pseudomorphic Mo overlayer on Ti(0001), 1 monolayer
functional: r²SCAN+rVV10
remark: the slab's magnetism may be an artefact
work function: 4.79 eV
shortest distance from the first layer to substrate Ti: 2.53 Å
magnitude of the top layer's Hirshfeld spin moment per atom: 0.00 μB
top layer's d-band centre relative to the Fermi level: 0.26 eV

gas-phase reaction InF3(SMe2) → InF3 + Me2S
functional: a collision-limit estimate on ωB97M-V//PBE0-D3(BJ)
remark: not checked against measurements
log10 of an upper bound on the high-pressure rate constant in s⁻¹ (200 °C): 3.6
log10 of an upper bound on the high-pressure rate constant in s⁻¹ (300 °C): 5.9
log10 of an upper bound on the high-pressure rate constant in s⁻¹ (400 °C): 7.6

individual Ta atom on the (100) surface of Cu, unreacted with the surface
functional: RPBE
remark: the same calculation in r2SCAN+rVV10 missed its lab check
binding energy against the free atom (positive if bound): 3.81 eV

CNH2 on Ni-terminated δ-Ni2Si(100), indexed with b < a < c
functional: optB88-vdW//rev-vdW-DF2
remark: the same calculation in rev-vdW-DF2 missed its lab check
formation energy (against CH4(g), NH3(g) and H2(g)): 1.81 eV

gas-phase dissociative ionization e⁻ + tBuOH → (CH3)2COH + CH3⁺ + 2 e⁻, parent molecule: tert-butanol
functional: CCSD(T)//ωB97X-D3(BJ)
thermochemical threshold energy at 0 K: 13.46 eV

half-monolayer (2×1) phase of O in triply coordinated sites on Mo(110), reacted HF (split into F (on Mo) and H (on Mo)), coverage 0.89 per nm²
functional: r²SCAN on r²SCAN+rVV10 geometries
remark: other products may be lower
work function with the adsorbate: 5.26 eV

CoSi2(111) without adsorbates, its outer trilayer consisting of one Co plane between two Si planes, C atom (in C2H5; bonded to 2 H and C, and to Si of the surface; one of 2 alike) of reacted AlEt3 (split into C2H5Al (on Co and Si) and 2 × C2H5 (on Si)), coverage 0.91 per nm²
functional: PBEsol ΔSCF on r²SCAN+rVV10 geometries
remark: its lab check passed, but had no case like this; other products may be lower
core-level C 1s binding energy (from the Fermi level, calibrated to one measured line): 283.52 eV

β-Si3N4(0001) surface terminated with 6.0 NH2 and 6.0 NH per nm², band of the rock of CH3 bonded to C (the higher in wavenumber of 2 such; 2 modes per cell) at the reacting site after the step N-H* + Hf(MeCp)2Me(OMe) → N-Hf(MeCp)2(OMe)* + CH4, 1.5 nm² cell
functional: r²SCAN+rVV10
remark: such values missed their lab check in r2SCAN+rVV10; the product may have lower forms
harmonic wavenumber of the band's lowest mode: 1041 cm-1
harmonic wavenumber of the band's highest mode: 1046 cm-1

non-crystalline In–Ga–Zn oxide with [In]:[Ga]:[Zn] = 3:1:2, Zn atom (bonded to 4 O; 3.92 Å from the defect) at an O vacancy (charge +2; the missing O was bonded to 2 In and 2 Zn; nearest metals Zn at 2.1 Å, In at 2.4 Å, In at 2.5 Å, Zn at 2.5 Å and In at 3.2 Å)
functional: r2SCAN
remark: not checked against measurements; a learned potential made the glass; without the cell's charged background, about 0.2 eV higher per unit of positive charge; with the core hole its sign may differ
initial-state Zn 1s binding-energy shift (relative to its element's mean in the defect-free film): 0.34 eV
initial-state Zn 1s binding-energy shift (relative to the same atom without the defect): 0.15 eV

gaseous Si(tBu)Cl3, name: (tert-butyl)trichlorosilane
functional: binary-encounter-Bethe (BEB) theory on Hartree-Fock orbitals with an ωB97M-V threshold
remark: not checked against measurements
total electron-impact ionization cross section at 12 eV: 0.201 Å²
total electron-impact ionization cross section at 15 eV: 1.76 Å²
total electron-impact ionization cross section at 20 eV: 6.74 Å²
total electron-impact ionization cross section at 30 eV: 14.1 Å²
total electron-impact ionization cross section at 50 eV: 20.3 Å²
total electron-impact ionization cross section at 70 eV: 21.5 Å²

amorphous In-Ga-Zn oxide (In:Ga:Zn = 4:1:1), O atom (bonded to 4 In at 2.11 to 2.33 Å), defect-free, quenched sample 3
functional: r2SCAN
remark: such values missed their lab check; a learned potential made the glass
quadrupole coupling C_Q of ¹⁷O: -1.78 MHz
field-gradient asymmetry η: 0.60

GaAs:C (F-43m, [C] = 1.4×10²¹ cm⁻³, 6.25% of the Ga sublattice), periodic array of neutral dopants, at the undoped r2SCAN lattice, no spin-orbit coupling
functional: HSE06 on r²SCAN geometries
remark: not checked against measurements
calculated band gap of the undoped host: 1.300 eV

SiCl(CH3)3 + SiH3N(CH3)2 → Si(CH3)3(N(CH3)2) + SiH3Cl ligand-transfer reaction in the gas phase
functional: ωB97M-V//ωB97X-D3(BJ)
remark: not checked against measurements
activation enthalpy at 298 K (from separated reactants, singlet path): 108.2 kJ/mol

H/Si(111) at a coverage of one H on every top-layer Si atom, etch step (*Si)SiF3 + HF(g) + H2O(g) → *SiH + H2O(g) + SiF4(g) (HF breaking the last Si-Si back bond, with H2O as the proton's relay), 1.15 nm² cell
functional: r²SCAN+rVV10
length of the new Si-H bond in the product: 1.50 Å

B-Ta2O5, Y_Ta defect
functional: HSE06
remark: a further charge may be stable
highest stable charge: 0.00 e
lowest stable charge: -2 e

RhCl3* + Al* → RhCl2* + AlCl* on Rh(111)
functional: r²SCAN+rVV10//rev-vdW-DF2
remark: this method puts whole depositions too far uphill; the slab's lower magnetic state isn't used
reaction energy (each species adsorbed separately): -0.90 eV

non-crystalline In–Ga–Zn oxide with [In]:[Ga]:[Zn] = 2:1:2, O atom (neighbours Zn at 1.97 Å (which has 4 O), Ga at 2.02 Å (5 O), In at 2.13 Å (5 O), In at 2.17 Å (4 O); 3.69 Å from the defect) at an O vacancy (charge +1; the missing O was bonded to 2 In and 2 Zn; nearest metals In at 2.3 Å, In at 2.3 Å, Zn at 2.7 Å, Zn at 3.1 Å and In at 3.7 Å)
functional: HSE06 on r²SCAN geometries
remark: not checked against measurements; a learned potential made the glass; it may ionize in a larger cell; this form is never the stable one in HSE06
isotropic ¹⁷O hyperfine coupling: -54.5 MHz
principal ¹⁷O hyperfine value (smallest in size): -48.4 MHz
principal ¹⁷O hyperfine value (middle in size): -48.5 MHz
principal ¹⁷O hyperfine value (largest in size): -66.7 MHz

amorphous In-Ga-Zn oxide (In:Ga:Zn = 2:1:1), O atom (bonded to 2 In and 1 Ga; 1.73 Å from the defect) at interstitial H (charge +1; as a hydroxyl; nearest metals Zn at 2.5 Å, In at 2.5 Å, In at 2.6 Å, Ga at 2.7 Å and In at 3.1 Å)
functional: HSE06 on r²SCAN geometries
remark: such values missed their lab check; a learned potential made the glass
quadrupole coupling C_Q of ¹⁷O: 4.70 MHz

C2H5(ads) → C2H4(ads) + H(ads) on the Ru(10-11) surface
functional: harmonic transition-state theory on rev-vdW-DF2
remark: this method missed its lab check on barriers
log10 of the forward rate constant in s⁻¹ (200 °C): 11.5
log10 of the forward rate constant in s⁻¹ (300 °C): 11.7
log10 of the forward rate constant in s⁻¹ (400 °C): 11.9
log10 of the backward rate constant in s⁻¹ (300 °C, per site at unit coverages): 6.9

transition state of the gas-phase protolysis Si(CH3)3(N(CH3)2) + CH3OH → Si(CH3)3(OCH3) + HN(CH3)2, singlet path
functional: ωB97X-D3(BJ)
magnitude of the imaginary frequency: 580 cm-1
total Hirshfeld charge on the first reactant's atoms: 0.19 e

HI adsorbed on Si-terminated t-WSi2(112)
functional: r²SCAN+rVV10//rev-vdW-DF2
remark: the same calculation in rev-vdW-DF2 missed its lab check; some starts fell apart, so it may be short-lived
adsorption energy (negative if bound): -0.36 eV

decomposition of surface-bound Ni(NO) to Ni* and NO* on Si-terminated NiSi2 (111)
functional: harmonic transition-state theory on rev-vdW-DF2
remark: this method missed its lab check on barriers
log10 of the forward rate constant in s⁻¹ (200 °C): 6.1
log10 of the forward rate constant in s⁻¹ (300 °C): 7.0
log10 of the forward rate constant in s⁻¹ (400 °C): 7.6

SiHCl(ads) → SiH(ads) + Cl(ads) on the W(110) surface
functional: RPBE//rev-vdW-DF2
remark: not checked against measurements
reaction energy (each species adsorbed separately): -0.56 eV

gaseous TeOCl⁺, singlet, cation of: chlorooxotellurium
functional: ωB97X-D3(BJ)
harmonic wavenumber (mode 1 of 3 in ascending order): 230 cm-1
harmonic wavenumber (mode 2 of 3 in ascending order): 462 cm-1
harmonic wavenumber (mode 3 of 3 in ascending order): 996 cm-1

near-surface outward diffusion of atomic N in the Al-terminated Al3Ta(110) slab, 1.4 N atoms/nm², from its most stable site up to 2.15 Å deep to that on the surface
functional: BEEF-vdW on rescaled rev-vdW-DF2 geometries
remark: not checked against measurements; a lower route may have been missed
overall barrier (without zero-point energy): 0.73 eV

monoclinic HfO2 [P2_1/c, no. 14], C_O–C_O, charge -2, at a 4-fold site of O and a 3-fold site of O, C1 symmetry, local vibrational mode: the highest of 2, mainly a stretch of C-C
functional: HSE06 at r²SCAN's lattice
remark: its lab check passed, but had no case like this
harmonic wavenumber: 999 cm-1

the gas-phase dissociative ionization e⁻ + AlMe(NiPr2) → Al(NiPr2) + CH3⁺ + 2 e⁻
functional: r²SCAN-D4//ωB97X-D3(BJ)
remark: not checked against measurements
thermochemical threshold energy at 0 K: 11.89 eV

bare TiN(100) surface, 0.71 nm² cell
functional: rev-vdW-DF2//r²SCAN+rVV10
work function: 3.19 eV

O vacancy near the interface of SiO2 on relaxed Si0.25Ge0.75(001), 0.1 Å into the Si0.25Ge0.75 from interface 1, total charge 0, reaction: Si-Si + H2 → Si-H + H-Si
functional: HISS
remark: one path at one site in one model; the reactants have a lower arrangement; not checked against measurements
energy of the initial state relative to the neutral site alone and H2 in the gas: 0.71 eV

gas-phase ion-pair formation e⁻ + Re(OMe) → Re⁺ + OCH3⁻ + e⁻
functional: PBE0-D3(BJ)//ωB97X-D3(BJ)
remark: not checked against measurements
thermochemical threshold energy at 0 K: 8.93 eV

underdense amorphous InGaZnO4 of density 5.53 g/cm³, In atom (bonded to 5 O; 2.90 Å from the defect) at interstitial H (charge -1; as a hydroxyl; nearest metals Ga at 2.3 Å, Zn at 2.4 Å, Zn at 2.7 Å, Ga at 2.8 Å and In at 2.9 Å)
functional: r2SCAN
remark: such values missed their lab check, which had only other elements; a learned potential made the glass; metals trap two of the electrons, and in HSE06 such forms are almost never as stable as charge +1
quadrupole coupling C_Q of ¹¹⁵In: -61 MHz
field-gradient asymmetry η: 0.40

oxygen interstitial in an amorphous HfO2 capacitor stack with Ru(0001) electrodes, 1.5 Å from the electrode's outer plane at interface 2, 10.5×10¹³ per cm²
functional: LAK
remark: one site in one model; only its sign was checked against measurements
shift of the electron barrier (positive if the effective work function rises): 0.04 eV